Computed values

wurtzite GaN (P63mc), neutral F interstitial, 36-atom cell / PBE (remark: doubtful) / net magnetic moment of the simulation cell (spin only) 0.002 μB / highest spin magnetic moment among all atomic sites 0.000 μB
SrCo2P2 (I4/mmm), neutral Co vacancy, 25-atom cell / PBE / degree of spin polarisation around E_F 6.42 % / net magnetic moment of the simulation cell (spin only) 1.381 μB / highest spin magnetic moment among all atomic sites 0.266 μB
Pb₃GeSi₃C₅ (P3m1), neutral germanium-on-lead antisite defect (site 2 of 3), 36-site supercell, all Δμ = 0 relative to the elemental phases / PET-OMat-S (machine-learned potential) / formation energy E_f -2.27 eV
strontium bromide SrBr₂ (Pnma), (100)-oriented surface, 17.3 Å slab / PBEsol / CBM depth below vacuum 2.94 eV
yttrium scandium aluminum nitride YScAlN₃ (C2/m), (100)-oriented surface, 14.4 Å slab / PET-OMat-S (machine-learned potential) / surface energy γ 1.90 J m⁻²
alpha-MoB₂ (P6/mmm) / rSCAN / calculated electronic band gap 0.00 eV [experiment: band gap = 0 eV (hexagonal, metallic, no gap)]
HfRh3 (Pm-3m), neutral Hf-on-Rh antisite, 32-atom cell, Hf-rich / r2SCAN / formation energy E_f -1.05 eV
lithium strontium antimonide LiSrSb (Pnma), (010)-oriented surface, 4.7 Å slab / PBEsol / CBM depth below vacuum 2.48 eV